vdW-DF-C09 gives ZrHf4S5Se5 [#8] (remark: doubtful) an effective mass of electrons of 0.55 m_0.
GGA-PBEsol predicts that SnTiMg2Cu4S2Te6 [#8] has an effective mass of electrons of 0.22 m_0.
r2SCAN meta-GGA predicts that BiLi2CsBr6 [#148] has an effective mass of electrons of 0.87 m_0.
r²SCAN+D3(BJ)-ATM+SOC predicts that an atomically thin sheet of InS (indium monosulfide) [#166] (3-layer-thick film) has an effective mass of electrons of 0.22 m_0.
r²SCAN+D3(BJ) gives AsSeCl [#12] an effective mass of electrons of 0.57 m_0.
rSCAN gives Sc2RbF7 [#65] an effective mass of electrons of 2.51 m_0.
DFT-LDA predicts that a sheet of Ge4SSe3 [P21/m] (1 layer) (remark: doubtful) has an effective mass of electrons of 0.21 m_0.
rVV10 gives MgBrAt [#12] an effective mass of electrons of 0.19 m_0.
SOGGA predicts that Zn3Mg2Se4Te [#160] has an effective mass of electrons of 0.11 m_0.
GGA-PBEsol gives CdHg3Mg4S2Se6 [Cm] (remark: doubtful: the gap is so narrow that the bands may be inverted) an effective mass of electrons of 0.06 m_0.
r²SCAN+D3(BJ) gives a sheet of Sn2PtS4Se2 [Cm] (1 layer) an effective mass of electrons of 0.79 m_0.
GGA-PBEsol predicts that Ac2KCsCl8 [#74] has an effective mass of electrons of 0.96 m_0.
r2SCAN meta-GGA gives Hg2Cd3ZnS6 [#1] an effective mass of electrons of 0.12 m_0.
WC predicts that ZrNbNO3 [P21] (remark: doubtful) has an effective mass of electrons of 2.10 m_0.
rVV10 predicts that Sn5Zn2MgO8 [#25] (remark: doubtful) has an effective mass of electrons of 0.70 m_0.
BEEF-vdW predicts that NiBi2F8 [C2/m] (remark: not the ground state; doubtful) has an effective mass of electrons of 6.89 m_0.
r2SCAN meta-GGA predicts that MgP2 [Pna21] has an effective mass of electrons of 0.50 m_0.
DFT-LDA predicts that In2TlRbCl4 [#10] (remark: doubtful) has an effective mass of electrons of 0.37 m_0.
r²SCAN+D3(BJ)-ATM gives ZrS2I2 [#2] an effective mass of electrons of 2.00 m_0.
LAK gives ScGaAl2N4 [Pm] an effective mass of electrons of 0.31 m_0.
MS2 gives SrV2O6 (strontium metavanadate) [#12] (remark: doubtful) an effective mass of electrons of 1.72 m_0.
GGA-PBEsol gives Be2CdS3 [#9] an effective mass of electrons of 0.43 m_0.
GGA-PBEsol gives Ag2Ga2SeTe3 [C2] (remark: doubtful: the gap is so narrow that the bands may be inverted) an effective mass of electrons of 0.04 m_0.
HSE06 hybrid DFT gives Al4CdSb2As2Se [#6] an effective mass of electrons of 0.16 m_0.